Calculated properties

The reaction Ru(tmm)(CO)3 → C7H5O3Ru* + H* (by C-H scission; Ru(tmm)(CO)3 = tricarbonyl(trimethylenemethane)ruthenium) at a full inhibitor layer of butanoic acid (bound by nPrCOOH → C4H7O2* + ½ H2; 6.3 per nm²), less one molecule per cell, on clean Ru(0001) (1.57 nm² cell) was studied in r2SCAN+rVV10 (remark: not checked against measurements; the inhibitors move aside, over an unknown barrier; the top may be a constrained point on the way into the layer), where its transition-state energy referenced to the reactants at infinite separation equals 1.50 eV and its TS energy on the inhibited surface relative to that on the uninhibited surface, each at its best site equals 5.13 eV.